DFT results

Formula	Space group	Case	Theory	Result
trigonal V4In2CO	P-3m1, #164	-	HISS	D(E) averaged from about 0.2 eV below to about 0.2 eV above EF 0.446 states/eV per atom
MgZr3N	Pmmm	-2.4% uniaxial strain along [100]	MN15-L	D(E) averaged from about 0.2 eV below to about 0.2 eV above EF 0.607 states/eV per atom
HfPdCuSi2	I-4m2	-	HSE12s+SOC	D(E) averaged from about 0.2 eV below to about 0.2 eV above EF 0.202 states/eV per atom
CuInGe	F-43m	on the lattice of LiInGe	GGA-PBEsol	D(E) averaged from about 0.2 eV below to about 0.2 eV above EF 0.285 states/eV per atom; average Fermi velocity 8.834 10⁵ m/s
TiV2WN4	P3m1	-	r2SCAN+SOC	D(E) averaged from about 0.2 eV below to about 0.2 eV above EF 0.295 states/eV per atom
tetragonal Nb-Ta compound NbTa3	P4_2/mmc, #131	-	HSEsol+SOC	D(E) averaged from about 0.2 eV below to about 0.2 eV above EF 0.615 states/eV per atom
rhombohedral Y-Mn-Hg compound YMn2Hg	R3m, #160	-	BEEF-vdW	D(E) averaged from about 0.2 eV below to about 0.2 eV above EF 0.986 states/eV per atom; average Fermi velocity 1.887 10⁵ m/s; spin polarization ratio near the Fermi energy -52.36 %; largest atomic spin magnetic moment 2.622 μ_B
orthorhombic VWCN	Amm2, #38	fixed NbWCN cell	HSE	D(E) averaged from about 0.2 eV below to about 0.2 eV above EF 0.085 states/eV per atom